First-principles data

compound & space group & case & theory & result \\
\hline
tetragonal CaO$_{9}$Ta$_{7}$ & P4/mmm, tetragonal & - & DFT (r2SCAN) & N(E) within ~0.4 eV of E$_{F}$ 0.196 states/eV per atom; G$_{VRH}$ 126.7 GPa; Young's modulus E in the Hill approximation 322.5 GPa; stiffness matrix element C11 543.9 GPa; stiffness matrix element C12 107.0 GPa; stiffness matrix element C13 108.4 GPa \\
Ga8Si3GeO4 & C2 & -3% biaxial strain in the (100) plane & optPBE-vdW & N(E) within ~0.4 eV of E$_{F}$ 0.080 states/eV per atom \\